First-principles data

Ge–H bond scission by OH⁻(aq) in the SiGe model cluster Ge(GeH3)(SiH3)2–H, reactants plus 3 explicit H2O, etchant conc. 1 M, direct non-adduct route; r²SCAN-D4/SMD//B3LYP-D4 (remark: this method missed its lab check; ωB97M-V's barriers for Ge and SiGe are far above those from measured etch rates); Gibbs energy barrier at 25 °C (largest rise from the reactants or any minimum reached first): 121.1 kJ/mol; log10 of the Eyring rate per bond in s⁻¹ (25 °C, 1 mol/L of etchant): -8.4
the aqueous cleavage of the Al-P bond of Al(OH)2(H2O)-PH2 (a cluster model of AlP) by OH⁻, 3 further explicit waters, etchant at 1 mol/L, hydrolysis; ωB97M-V/SMD//B3LYP-D4 (remark: this method missed its lab check; the metal has fewer neighbors than in many solids, so may react far more easily than its film; the metal may hold too few waters; ωB97M-V's barriers on metals are below measured ones); Gibbs energy barrier at 25 °C (largest rise from the reactants or any minimum reached first): 30.7 kJ/mol; log10 of the Eyring rate per bond in s⁻¹ (25 °C, 1 mol/L of etchant): 7.4
the aqueous cleavage of the Ge-O bond of Ge(OGeH3)2(OH)-OGeH3 (a cluster model of GeO2) by HF2⁻, 3 further explicit waters, etchant at 1 mol/L, associative path; r²SCAN-D4/SMD//B3LYP-D4 (remark: this method missed its lab check); Gibbs energy barrier at 25 °C (largest rise from the reactants or any minimum reached first): 32.6 kJ/mol; log10 of the Eyring rate per bond in s⁻¹ (25 °C, 1 mol/L of etchant): 7.1
Ge–Si bond cleavage in GeH2(OH)-SiH3 (a cluster model of SiGe) by aqueous F⁻ in the presence of NH4⁺, 3 additional explicit water molecules, 1 M preassociated etchant, associative pathway; LC-ωPBE-D3(BJ)/SMD//B3LYP-D4 (remark: this method missed its lab check; ωB97M-V's barriers for Ge and SiGe are far above those from measured etch rates); Gibbs energy barrier at 25 °C (largest rise from the reactants or any minimum reached first): 152.4 kJ/mol; log10 of the Eyring rate per bond in s⁻¹ (25 °C, 1 mol/L of preassociated etchant): -13.9
attack of HF2⁻, accompanied by NH4⁺, that cleaves the Mo–O bond of MoO2(OH)-OMoO2OH (a molecular model of MoO3) in water, route starting with metal binding of the new group, in 1 M pre-associated etchant with 3 extra explicit solvent waters; ωB97M-V/SMD//B3LYP-D4 (remark: this method missed its lab check; a lower path may exist; the metal has fewer neighbors than in many solids, so may react far more easily than its film; the metal may hold too few waters; ωB97M-V's barriers on metals are below measured ones; forms with a further bridge, which can be much lower, were left out); Gibbs energy barrier at 25 °C (largest rise from the reactants or any minimum reached first): 42.2 kJ/mol; log10 of the Eyring rate per bond in s⁻¹ (25 °C, 1 mol/L of preassociated etchant): 5.4
aqueous Al-O scission with H3PO4 as the etching species (Al(OH)F(H2O)-OAl(OH)2(H2O) cluster for Al2O3), pathway with the entering group first bound to the metal, at 1 M etchant with 3 more explicit waters; ωB97M-V/C-PCM//B3LYP-D4 (remark: this method missed its lab check; the metal has fewer neighbors than in many solids, so may react far more easily than its film; the metal may hold too few waters; ωB97M-V's barriers on metals are below measured ones; forms with a further bridge, which can be much lower, were left out); Gibbs energy barrier at 25 °C (largest rise from the reactants or any minimum reached first): 71.4 kJ/mol; log10 of the Eyring rate per bond in s⁻¹ (25 °C, 1 mol/L of etchant): 0.3
the aqueous cleavage of the B-O bond of B(OH)2-OSi(OH)3 (a cluster model of borosilicate glass) by F⁻, 2 further explicit waters, etchant at 1 mol/L, associative path; ωB97M-V/C-PCM//B3LYP-D4 (remark: this method missed its lab check); Gibbs energy barrier at 25 °C (largest rise from the reactants or any minimum reached first): 77.5 kJ/mol; log10 of the Eyring rate per bond in s⁻¹ (25 °C, 1 mol/L of etchant): -0.8
Si-H oxidation in Si(SiH3)2(OH)-H by ethaneperoxoic acid with HF in water (Si cluster model), 3 extra explicit H2O, preassociated etchant at 1 mol/L, multistep oxidation; ωB97M-V/C-PCM//B3LYP-D4 (remark: this method missed its lab check); Gibbs energy barrier at 25 °C (largest rise from the reactants or any minimum reached first): 107.2 kJ/mol; log10 of the Eyring rate per bond in s⁻¹ (25 °C, 1 mol/L of preassociated etchant): -6.0
Ge(OH)3-OSiH3 + OH⁻ reaction (aqueous, Ge-O cleavage, SiGe oxide cluster model), 1 M etchant, 4 more waters treated explicitly, associative channel, distinct from the lowest-lying path found; r²SCAN-D4/SMD//B3LYP-D4 (remark: this method missed its lab check); Gibbs energy barrier at 25 °C (largest rise from the reactants or any minimum reached first): 28.1 kJ/mol
cleavage of the Ge–Si bond by aqueous F⁻ in the GeH2(SiH3)-SiH3 cluster model of SiGe, with 4 extra explicit water molecules and 1 M etchant, via a direct route with no adduct, other than the lowest route identified; r²SCAN-D4/SMD//B3LYP-D4 (remark: this method missed its lab check; rough, as a constrained structure stands in for a saddle; ωB97M-V's barriers for Ge and SiGe are far above those from measured etch rates); Gibbs energy barrier at 25 °C (largest rise from the reactants or any minimum reached first): 169.6 kJ/mol
Ge-Ge bond scission of the Ge model cluster GeH(GeH3)2-GeH3 by H3O⁺-mediated acid hydrolysis in water, with 3 extra explicit water molecules and 1 M etchant, via a direct route with no adduct, other than the lowest route identified; PBE0-D3(BJ)/SMD//B3LYP-D4 (remark: this method missed its lab check; ωB97M-V's barriers for Ge and SiGe are far above those from measured etch rates); Gibbs energy barrier at 25 °C (largest rise from the reactants or any minimum reached first): 194.6 kJ/mol
oxidation of the Si-Si bond in the SiF3-Si(SiH3)(GeH3)2 cluster (a model for SiGe) by CH3C(O)OOH in aqueous medium, multistep oxidation in 1 M etchant with 3 extra explicit solvent waters; ωB97M-V/SMD//B3LYP-D4 (remark: this method missed its lab check); Gibbs energy barrier at 25 °C (largest rise from the reactants or any minimum reached first): 41.5 kJ/mol; log10 of the Eyring rate per bond in s⁻¹ (25 °C, 1 mol/L of etchant): 5.5; log10 of the second-order Eyring rate constant per bond in L mol⁻¹ s⁻¹ (25 °C, dilute limit): 5.5